AlN, substitutional Mn on the Al site (MnAl), charge -1, spin 5/2, about C3v symmetry by PBEsol on HSE06 geometries → total net spin on aluminum atoms 0.20 electrons, total net spin on manganese atoms 4.29 electrons, total net spin on nitrogen atoms 0.51 electrons
amorphous Ga-Zn oxide (Ga:Zn = 1:1), Zn atom (bonded to 4 O; 3.45 Å from the defect) at an O vacancy holding one H (charge +1; as H on metal; the missing O was bonded to 2 Ga and 1 Zn; nearest metals Ga at 1.8 Å, Ga at 2.7 Å, Zn at 3.0 Å, Zn at 3.5 Å and Ga at 3.6 Å) by LAK on r²SCAN geometries (remark: such values missed their lab check; a learned potential made the glass) → ⁶⁷Zn NMR quadrupolar coupling parameter C_Q 16.8 MHz
Ca/Zr co-substituted AlN in the layered hexagonal phase, kept flat, with cation-site fractions of 8.33% and 8.33%, respectively, clamped to the wurtzite phase's (0001) plane at +3% biaxial strain, one quasi-random Al40Ca4Zr4N48 cell by GGA-PBEsol (remark: not checked against measurements) → energy above the wurtzite film 144.1 meV per formula unit
fully OH-capped 4H-SiC(0001) surface, one OH per topmost Si, ordered monolayer of the silanetriol C6H3F5O3Si (O-H* + R-Si(OH)3 → O-Si(OH)2R* + H2O, R = pentafluorophenyl), 4.07 molecules per nm², 2 per cell by rev-vdW-DF2 (remark: on the hexagonally stacked one of this polytype's two terraces; the silanes aren't cross-linked) → average number of bonds formed with the substrate 1 per molecule, average Si(molecule)–O(surface) bond distance 1.63 Å